{"formula": "delafossite AgInO2", "sg": "R-3m", "case": "+1.2% biaxial strain in the (0001) plane", "xc": "PBEsol", "strain perpendicular to the (0001) plane [%]": -0.684}
{"formula": "GaBAs₂", "sg": "R3m", "case": "ε_biax = -2.25% in the (0001) plane", "xc": "r2SCAN", "strain perpendicular to the (0001) plane [%]": 0.791}
{"formula": "ordered Sc₀.₅In₀.₅N", "sg": "P3m1", "case": "ε_biax = -2% in the (0001) plane", "xc": "PBEsol", "strain perpendicular to the (0001) plane [%]": 2.456}
{"formula": "alpha-quartz SiO₂", "sg": "P3₁21", "case": "ε_biax = +0.5% in the (0001) plane", "xc": "PBEsol", "strain perpendicular to the (0001) plane [%]": -0.091}
{"formula": "AlH3", "sg": "R-3c", "case": "+0.75% biaxial strain in the (0001) plane", "xc": "PBEsol", "strain perpendicular to the (0001) plane [%]": -0.233}
{"formula": "ZnSiN₂", "sg": "P3m1", "case": "ε_biax = -2% in the (0001) plane", "xc": "PBEsol", "strain perpendicular to the (0001) plane [%]": 0.922}
{"formula": "delafossite CuGaO₂", "sg": "R3̄m", "case": "ε_biax = -1% in the (0001) plane", "xc": "PBEsol", "strain perpendicular to the (0001) plane [%]": 0.431}
{"formula": "MgZnSSe", "sg": "P3m1", "case": "ε_biax = -1% in the (0001) plane", "xc": "PBEsol", "strain perpendicular to the (0001) plane [%]": 0.730}
{"formula": "wurtzite AlN", "case": "ε_biax = -0.5% in the (0001) plane", "xc": "PBEsol", "strain perpendicular to the (0001) plane [%]": 0.298}
{"formula": "wurtzite InN", "sg": "P6₃mc", "case": "ε_biax = +1.5% in the (0001) plane", "xc": "PBEsol", "strain perpendicular to the (0001) plane [%]": -1.222}
{"formula": "Ti2AlC MAX phase", "sg": "P63/mmc", "case": "-1% biaxial strain in the (0001) plane", "xc": "PBEsol", "strain perpendicular to the (0001) plane [%]": 0.459}
{"formula": "Li₂ZrN₂", "sg": "P3̄m1", "case": "ε_biax = -1.6% in the (0001) plane", "xc": "PBEsol", "strain perpendicular to the (0001) plane [%]": 0.938}
{"formula": "MgGeN₂", "sg": "P3m1", "case": "ε_biax = +1.5% in the (0001) plane", "xc": "PBEsol", "strain perpendicular to the (0001) plane [%]": -0.736}
{"formula": "CaZn2Sb2", "sg": "P-3m1", "case": "+1% biaxial strain in the (0001) plane", "xc": "r2SCAN", "strain perpendicular to the (0001) plane [%]": -0.666}
{"formula": "TiP-type ZrAs", "sg": "P63/mmc", "case": "-1% biaxial strain in the (0001) plane", "xc": "PBEsol", "strain perpendicular to the (0001) plane [%]": 0.949}
{"formula": "2H-SnS₂", "sg": "P3̄m1", "case": "ε_biax = +1% in the (0001) plane", "xc": "PBE+D3(BJ)", "remark": "doubtful", "strain perpendicular to the (0001) plane [%]": -0.754}
{"formula": "NaNCO", "sg": "R3m", "case": "ε_biax = -0.75% in the (0001) plane", "xc": "r2SCAN", "strain perpendicular to the (0001) plane [%]": 0.349}